First-principles data

## Hf2Si2O5N2 with an amorphous structure, reaction Si-O + HCl → Si-Cl + H-O of one molecule with one Si-O bond, at one 1.61 Å bond picked for a low transition state, with the attacked Si bonded to 3 O and 1 N, and the leaving O to 2 Si at an angle of 176° to the bond
PBE0-D3(BJ) on r²SCAN+rVV10 geometries results
remark: barely checked against measurements; a learned potential made the glass; probably about 0.2 eV too low, to judge by coupled cluster on molecules; the search is unsure in glasses with a metal; the attacked bond doesn't fully break; a higher saddle may lie on the way
TS energy (relative to the isolated molecule and bare glass): 0.92 eV

## normal-density amorphous SiO2 generated by bond switching, reaction Si-O + H2 → Si-H + H-O of one molecule with one Si-O bond, at one 1.64 Å bond picked for a low product, with the attacked Si bonded to 4 O, and the leaving O to 2 Si at an angle of 143° to the bond
rev-vdW-DF2 on r²SCAN+rVV10 geometries results
remark: barely checked against measurements; the glass is a bond-switching model; probably about 0.2 eV too low, to judge by coupled cluster on molecules
TS energy (relative to the isolated molecule and bare glass): 2.07 eV
transition-state energy above the molecule's lowest state beside the bond: 2.20 eV

## silicon-rich hydrogenated amorphous silicon nitride (SiN:H) with 13% H (modelled as Si52N56H16), reaction Si-H + NH3 → Si-NH2 + H2 of one molecule with one Si-H bond, at one 1.48 Å bond picked for a low transition state, with the attacked Si bonded to 1 H and 3 N, and the leaving H to 1 Si
r²SCAN+rVV10 results
remark: barely checked against measurements; the glass is a bond-switching model; other bonds change too; probably about 0.2 eV too low, to judge by coupled cluster on molecules; a higher saddle may lie on the way
TS energy (relative to the isolated molecule and bare glass): 0.77 eV

## (2×1) Si(100) with one chlorine atom chemisorbed on each atom of the surface dimers, etch step (*Si)2(*SiCl)Si• + Cl2(g) → (*Si)2(*SiCl)SiCl + Cl(g) (the dangling bond taking Cl from Cl2), 1.18 nm² cell
RPBE//r²SCAN+rVV10 results
remark: r2SCAN+rVV10 missed its lab check on barriers; a higher saddle may lie on the way; semilocal DFT tends to lower or remove radicals' barriers; without the halogen atom's spin-orbit coupling
ETS (relative to separated reactants): 0.51 eV

## As2Se3 with an amorphous structure, reaction Se-Se + HF → Se-F + H-Se of one molecule with one Se-Se bond, mean over 3 typical bonds
PBE0-D3(BJ) on r²SCAN+rVV10 geometries results
remark: barely checked against measurements; a learned potential made the glass; probably about 0.2 eV too low, to judge by coupled cluster on molecules; many such bonds gave no path; at some sites the attacked bond doesn't fully break
TS energy (relative to the isolated molecule and bare glass): 2.04 eV
transition-state energy above the molecule's lowest state beside the bond: 2.34 eV

## Si28B6P4O75 model of BPSG with three B and two P for every 14 Si, reaction Si-O + HBr → Si-Br + H-O of one molecule with one Si-O bond, at one 1.6 Å bond picked for a low product, with the attacked Si bonded to 4 O, and the leaving O to 1 B and 1 Si at an angle of 140° to the bond
rev-vdW-DF2 on r²SCAN+rVV10 geometries results
remark: barely checked against measurements; the glass is a bond-switching model; probably about 0.2 eV too low, to judge by coupled cluster on molecules
TS energy (relative to the isolated molecule and bare glass): 1.43 eV
transition-state energy above the molecule's lowest state beside the bond: 1.67 eV

## amorphous SiO2 network averaging 1/6 OH group per Si atom (model stoichiometry Si36O75H6), reaction Si-O + HBr → Si-Br + H-O of one molecule with one Si-O bond, mean over 3 typical bonds
PBE0-D3(BJ) on r²SCAN+rVV10 geometries results
remark: barely checked against measurements; the glass is a bond-switching model; probably about 0.2 eV too low, to judge by coupled cluster on molecules; at some sites the attacked bond doesn't fully break; at some sites a higher saddle may lie on the way
TS energy (relative to the isolated molecule and bare glass): 1.82 eV
transition-state energy above the molecule's lowest state beside the bond: 1.76 eV

## silicon (amorphous, hydrogenated, 10 at.% H, cell formula H12Si108), reaction Si-H + HCl → Si-Cl + H2 of one molecule with one Si-H bond, at one 1.5 Å bond picked as typical, with the attacked Si bonded to H at 1.50, Si at 2.38, Si at 2.39 and Si at 2.41 Å, and the leaving H to 1 Si
PBE0-D3(BJ) on r²SCAN+rVV10 geometries results
remark: barely checked against measurements; a learned potential made the glass; some cells of the glass have a lower form; probably about 0.2 eV too low, to judge by coupled cluster on molecules
TS energy (relative to the isolated molecule and bare glass): 1.10 eV

## x = 1.5 composition of a-SiOₓ modeled by Si44O66, reaction Si-Si + HCl → Si-Cl + H-Si of one molecule with one Si-Si bond, at one 2.33 Å bond picked as typical, with the attacked Si bonded to 3 O and 1 Si, and the leaving Si to 1 O and 3 Si at angles of 104°, 108° and 114° to the bond
r²SCAN on r²SCAN+rVV10 geometries results
remark: barely checked against measurements; the glass is a bond-switching model; other bonds change too; probably about 0.2 eV too low, to judge by coupled cluster on molecules
TS energy (relative to the isolated molecule and bare glass): 1.82 eV
transition-state energy above the molecule's lowest state beside the bond: 1.78 eV

## (2×1) Ge(100) with H on every dimer atom, one each, etch step I(g) → I (on its neighbour Ge), with the surface's Ge-Ge (the named bond) parted, and Ge-H formed (the first reaction of I• near the Ge-Ge dimer bond of (*Ge)2(*GeH)GeI), 1.28 nm² cell
HSE06-D3(BJ)//r²SCAN+rVV10 results
remark: this method missed its lab check on barriers; a barrierless path may exist; another bond may react more easily; semilocal DFT tends to lower or remove radicals' barriers; without the halogen atom's spin-orbit coupling
ETS relative to the separated reactants: -0.79 eV

## β-Si3N4(0001) surface terminated with 6.0 F and 6.0 NH per nm², etch step (*N)2(*NH)SiF + Cl(g) → (*N)2SiClF + *NH• (Cl• breaking the Si-N back bond (to *NH), from the Si side), 1.50 nm² cell
HSE06-D3(BJ)//r²SCAN+rVV10 with a CCSD(T) cluster correction results
remark: this method missed its lab check on barriers; a higher saddle may lie on the way; a lower path may exist; any barrier to the etchant's arrival is left out; semilocal DFT tends to lower or remove radicals' barriers; the saddle covers only a later part of the step; the saddle may be that of another motion; without the halogen atom's spin-orbit coupling
ETS relative to the separated reactants: 4.41 eV

## amorphous GeSe, reaction Ge-Se + HCl → Ge-Cl + H-Se of one molecule with one Ge-Se bond, lowest found in a search over such bonds
PBE0-D3(BJ) on r²SCAN+rVV10 geometries results
remark: barely checked against measurements; a learned potential made the glass; probably about 0.2 eV too low, to judge by coupled cluster on molecules; the molecule may have easier ways to react; the attacked bond doesn't fully break
TS energy (relative to the isolated molecule and bare glass): 0.30 eV

## GeS2 with an amorphous structure, reaction Ge-S + H2S → Ge-SH + H-S of one molecule with one Ge-S bond, lowest found in a search over such bonds
r²SCAN+rVV10 results
remark: barely checked against measurements; a learned potential made the glass; probably about 0.2 eV too low, to judge by coupled cluster on molecules; the attacked bond doesn't fully break
TS energy (relative to the isolated molecule and bare glass): -0.30 eV

## Si0.5Ge0.5(100) 2×1 with a single Cl bonded to each dimer atom, etch step Cl(g) → Cl (on its neighbour Si), with none of the surface's bonds parted (the first reaction of Cl• near the Si-Si back bond of (*GeCl)(*Si)2SiCl), near the site: one Si atom starts bonded to Si at 2.35, Ge at 2.38, Ge at 2.40, Ge at 2.40 Å, 1.22 nm² cell
r²SCAN+rVV10 results
remark: this method missed its lab check on barriers; another bond may react more easily; its electronic state is in doubt; one random arrangement of the alloy; semilocal DFT tends to lower or remove radicals' barriers; the etchant has already bound at the start; the saddle may be that of another motion; without the halogen atom's spin-orbit coupling
ETS relative to the separated reactants: -1.55 eV

## Na2Si2O5 with an amorphous structure, reaction Si-O + HF → Si-F + H-O of one molecule with one Si-O bond, at one 1.64 Å bond picked as typical, with the attacked Si bonded to 4 O, and the leaving O to 2 Si at an angle of 130° to the bond
r²SCAN+rVV10 results
remark: barely checked against measurements; a learned potential made the glass; other bonds change too; probably about 0.2 eV too low, to judge by coupled cluster on molecules; the search is unsure in glasses with a metal; the highest of 2 saddles
TS energy (relative to the isolated molecule and bare glass): 0.68 eV